{"compound": "substitutional Si atom occupying the Hf site at the (011) wall between head-to-tail 90° domains in polar orthorhombic HfO2 (Pca21)", "system": "twinning operation (a,c,b) with b and c exchanged, wall area per defect 74 Å², defect charge state 0, at (x, y, z) = (0, 0, 0) in the nonpolar parent cell, oxygen not exiting its cation tetrahedron during wall migration", "method": "r2SCAN on r2SCAN+rVV10 geometries", "remark": "not checked against measurements; the wall slides freely from some places; only estimated from the clean wall's barrier", "ΔE_barrier for the DW to pass the defect, overall, easier direction [eV]": 0.636, "overall migration barrier of the domain wall past the defect in the harder direction [eV]": 0.637}
{"compound": "Y on the Hf sublattice at the 180° domain boundary on (010) in polar orthorhombic HfO2 (Pca2_1, No. 29)", "system": "same tetragonal distortion in both domains, no polar-layer offset, q = -1, defect at nonpolar parent coordinates (0, 0, 0), 53 Å² of DW per defect, DW motion without O leaving its cation tetrahedron", "method": "PBEsol on r2SCAN+rVV10 geometries", "remark": "not checked against measurements; a well on the path isn't counted; uncorrected for its images' field, which can attract the wall", "ΔE_barrier for the DW to pass the defect, overall, easier direction [eV]": 0.401, "overall migration barrier of the domain wall past the defect in the harder direction [eV]": 0.426}
{"compound": "Sc substituting for Al paired with an N vacancy at the 180° domain wall on (21-30) in wurtzite AlN", "system": "IDB* inversion domain boundary, kinks every 2½ unit cells, wall step by motion of these kinks, defect charge +1, positions (0.333, 0.667, 0) and (-0.333, 0.333, 0) in units of the nonpolar parent's lattice vectors, 1 defect per 82 Å² of wall", "method": "r2SCAN+rVV10", "remark": "not checked against measurements; uncorrected for its images' field, which can attract the wall", "ΔE_barrier for the DW to pass the defect, overall, easier direction [eV]": 1.395, "overall migration barrier of the domain wall past the defect in the harder direction [eV]": 1.416}
{"compound": "Al on the Hf sublattice at the 180° domain boundary on (100) in polar orthorhombic HfO2 (Pca2_1, No. 29)", "system": "same tetragonal distortion in both domains, no polar-layer offset, q = -1, defect at nonpolar parent coordinates (0.5, 0, 0.5), 51 Å² of DW per defect, DW motion without O leaving its cation tetrahedron", "method": "LDA on r2SCAN+rVV10 geometries", "remark": "not checked against measurements; the wall slides freely from some places; the fixed cell favours places midway through a step; depends on the cell's width; uncorrected for its images' field, which can attract the wall", "ΔE_barrier for the DW to pass the defect, overall, easier direction [eV]": 0.804, "overall migration barrier of the domain wall past the defect in the harder direction [eV]": 0.807}
{"compound": "V_O at the 180° (010) DW in polar o-phase Hf0.5Zr0.5O2 (Pca2_1)", "system": "unreversed tetragonal mode, in-register polar layers, c-layered cations, q = +2, O site (CN = 3) at nonpolar parent position (0.25, 0.75, 0.25), ADW = 53 Å² per defect, DW motion via intra-tetrahedral O displacement", "method": "PBEsol on r2SCAN+rVV10 geometries", "remark": "not checked against measurements; the wall slides freely from some places; uncorrected for its images' field, which can attract the wall", "ΔE_barrier for the DW to pass the defect, overall, easier direction [eV]": 0.649, "overall migration barrier of the domain wall past the defect in the harder direction [eV]": 0.650}
{"compound": "a vacancy of O at the 180° domain wall on (010) in polar orthorhombic (Pca21) HfO2", "system": "with the tetragonal pattern kept and the polar layers in register, charge +2, defect at (0.25, 0.75, 0.25) of the non-polar parent's cell, 3-fold O site, one defect per 106 Å² of wall, wall moving with oxygen staying in its cation tetrahedron", "method": "LDA on r2SCAN+rVV10 geometries", "remark": "not checked against measurements; a lower form on the path isn't counted; uncorrected for its images' field, which can attract the wall", "ΔE_barrier for the DW to pass the defect, overall, easier direction [eV]": 0.778, "overall migration barrier of the domain wall past the defect in the harder direction [eV]": 0.790}
{"compound": "Y-for-Al and O-for-N co-substitution pair at the (10-10) 180° domain wall of wurtzite-structure AlN", "system": "zigzag IDB*, defect charge +1 e, positions (0.333, 0.667, 0) and (-0.333, 0.333, 0) in fractions of the non-polar parent unit cell, 1 defect/93 Å² of domain wall, wall constrained to stay flat while moving", "method": "r2SCAN on r2SCAN+rVV10 geometries", "remark": "not checked against measurements; uncorrected for its images' field, which can attract the wall", "ΔE_barrier for the DW to pass the defect, overall, easier direction [eV]": 3.302, "overall migration barrier of the domain wall past the defect in the harder direction [eV]": 3.392}